First-principles data

HSE06 ΔSCF on r²SCAN+rVV10 geometries run on amorphous InGaZnO4 with 6.9 OH per nm², C atom (in C2H7O3Sn; bonded to 3 H and O; one of 2 alike) of the adsorbed product of the step O-Sn(OMe)3* + H2O → O-Sn(OH)(OMe)2* + MeOH (earlier: Sn(OMe)4 monomer binds at O-H and loses OMe as MeOH), coverage 0.86 per nm² (remark: not checked against measurements; one small patch, and a learned potential made the glass; the surface is metastable, as it has a lower form; the product may have lower forms) finished: core-level C 1s binding-energy shift (relative to C bonded to 3 H and O in gaseous Sn(OMe)4) = -1.06 eV
r²SCAN+rVV10 run on clean Rh(111) surface, band of the symmetric Rh-O stretch of O bonded to C and three Rh (mixed with the motion of the slab's own bonds; skeletal bend at Rh bonded to O and 9 Rh; one mode per cell) at the reacting site before the step OMe* → O* + CH3* (earlier: OMe is adsorbed alone), lateral cell size 1.0 nm² finished: mean bond distance of the stretching bonds = 2.125 Å, Cartesian force constant of the bonded pair projected onto the bond axis = 4.7 eV/Å², weight of the assigned motion in the band = 56 %